DFT results

monoclinic ScGaInYN$_{4}$ [Pm, #6] / PET-OMat-S (machine-learned potential) / formation energy: -0.87 eV per atom